Q: What does ωB97M-V//PBE0-D3(BJ) give for the gas-phase reaction Ti(MeCp)Et3 → Ti(MeCp)HEt2 + C2H4 (remark: not checked against measurements)?
A: The heat of reaction at 298 K (ΔH, negative if exothermic) is 119.7 kJ/mol, the Gibbs free energy of reaction at 298 K and 1 bar is 77 kJ/mol, the Gibbs free energy of reaction at 500 K and 1 bar is 46 kJ/mol and the Gibbs free energy of reaction at 700 K and 1 bar is 16 kJ/mol.

Q: What does HSE06 hybrid DFT give for an N dangling bond (backed by two Si) near the interface of SiO2 on Si3N4 (model 2) (1.2 Å into the a-Si3N4 from interface 2) (remark: one site in one model; this method missed its lab check)?
A: The defect level (0/-1) above EV of a-Si3N4 is 1.56 eV, the (0/-1) charge transition level below the CBM of amorphous Si3N4 is 2.89 eV, the defect level (0/-1) above EV of a-SiO2 is 4.18 eV and the (0/-1) charge transition level below the CBM of amorphous SiO2 is 3.30 eV.

Task: estimate the transition-state theory on optB88-vdW//r2SCAN+rVV10 result for dicarbonyl(cyclopentadienyl)cobalt adsorbed on a full inhibitor layer of bis(dimethylamino)dimethylsilane (bound by SiMe2(NMe2)2 + H* → SiC4H12N* + C2H7N; 0.7 per nm²) on methylated amorphous SiO2 with 2.8 Si-CH3/nm² and 1.4 OH/nm² (model of SiOCH) (simulation cell cross-section 1.45 nm²) (remark: not checked against measurements; one patch of a glass that a learned potential made; the slab may have a lower form; with estimated vibrations).
Answer: Arrhenius desorption activation energy of the intact molecule at 250 °C 0.63 eV, log10 k_des (k_des in s⁻¹) for desorption of the intact molecule at 150 °C 9.7, log10 k_des (k_des in s⁻¹) for desorption of the intact molecule at 250 °C 11.1 and log10 k_des (k_des in s⁻¹) for desorption of the intact molecule at 350 °C 12.1

Task: estimate the rev-vdW-DF2//r2SCAN+rVV10 result for the reaction Al(CH3)2* + F* → Al vacancy + AlF(CH3)2(g) at a top Al atom (originally bonded to 5 F) on (11-20)-oriented α-AlF3 (1.39 nm^2 surface supercell) (remark: not checked against measurements; a state may be metastable).
Answer: desorption energy (E_des) of the etch product 2.16 eV

Q: What does PBE0-D3(BJ)//ωB97X-D3(BJ) give for the gas-phase ion-pair formation e⁻ + SnCl2(NMe2)2 → SnCl(NMe2)2⁺ + Cl⁻ + e⁻ (remark: not checked against measurements; a ground state's spin is unsure)?
A: The thermodynamic threshold (T = 0 K) is 7.06 eV.

Task: estimate the r2SCAN + Boltzmann transport with a constant mean free path result for intermetallic IrSn4 [I4_1/acd] (r2SCAN-relaxed structure) (remark: this method missed its lab check; the bands' parts of the mean Hall coefficient nearly cancel, so unequal scattering could change even its sign).
Answer: apparent carrier density 1/(e·abs(⟨RH⟩)) at 295 K 2.15 ×10²² cm⁻³ and Hall-effect mobility at 295 K per nm of carrier mean free path 1.29 cm² V⁻¹ s⁻¹

Task: estimate the transition-state theory on HSE06-D3(BJ)//r2SCAN+rVV10 result for the reaction Ge-H* + GeH4 → Ge-GeH3* + H2 on Si0.5Ge0.5(100)-(2×1):H (1 H per dimer atom) (1.22 nm² slab cell, gas phase at 10 Pa) (remark: not checked against measurements; one random arrangement of the alloy).
Answer: log10(k_des/s⁻¹) of the gaseous product at 250 °C 10.9

Task: estimate the rev-vdW-DF2 result for Ti(CH3CH(CH3)O)2(NH3) adsorbed on N/Ti-terminated TiN(100).
Answer: Ti-N bond length of the adsorbed species 2.28 Å